orthorhombic perovskite lanthanum yttrium oxide (100), 2 O termination above LaO by DFT-r2SCAN -> energy of occupied surface states above the valence band maximum 0.38 eV, energy separation of unfilled surface states below the conduction-band bottom 1.00 eV, average surface stress (f$_{xx}$ + f$_{yy}$)/2 (positive in tension) 0.8 N/m
BaCaV2O7 (Pnma), (101) surface, ending in half a plane of O over O, VO, O, BaVO2, half a plane of O and O by DFT-r2SCAN -> energy of occupied surface states above the valence band maximum 1.70 eV, energy separation of unfilled surface states below the conduction-band bottom 0.21 eV, average surface stress (f$_{xx}$ + f$_{yy}$)/2 (positive in tension) 0.4 N/m
baddeleyite (zirconia), (11$\bar{1}$) surface plane, O termination above O and O by DFT-r2SCAN -> energy of occupied surface states above the valence band maximum 0.30 eV, average surface stress (f$_{xx}$ + f$_{yy}$)/2 (positive in tension) 3.1 N/m
rocksalt strontium oxide (110), SrO termination above SrO by DFT-r2SCAN -> energy of occupied surface states above the valence band maximum 0.67 eV, energy separation of unfilled surface states below the conduction-band bottom 0.84 eV, average surface stress (f$_{xx}$ + f$_{yy}$)/2 (positive in tension) 0.8 N/m